First-principles data

O at an interstitial site in low-density amorphous InGaZnO4, ρ = 5.53 g cm⁻³, site with a peroxo group for q = 0, binding Zn (2.09 Å) and In (2.12 Å) through one O, Zn (2.14 Å) and In (2.15 Å) through the other by r²SCAN (remark: a learned potential made the glass; not checked against measurements, and a related check on crystals missed; the RPA puts such levels lower in energy; one site in one model) -> transition level ε(0/2-) measured down from the CBM 1.26 eV